Q: What does PET-OMat-S (machine-learned potential) give for the (101̄0) Y₃NiGa₃Si₂ surface in P6̄2m, hexagonal (17.6 Å film)?
A: The surface energy is 1.03 J/m².